Calculated properties

When missing oxygen atom in amorphous In-Ga oxide with an In-to-Ga atomic ratio of 3:1 (EF = EC, 28 sampled sites capable of trapping electrons) is calculated with DFT-HSE06 (remark: a learned potential made the glass; not checked against measurements), the site fraction with stable q = +2 is 86 % and the site fraction with stable q = 0 is 14 %.

When an O vacancy holding two H in amorphous Ga-Zn oxide (Ga:Zn = 1:5) (7 sampled sites that can trap electrons, Fermi level at the conduction band minimum) is calculated with DFT-r2SCAN (remark: a learned potential made the glass; not checked against measurements), the site fraction with stable q = +2 is 71 % and the site fraction with stable q = 0 is 29 %.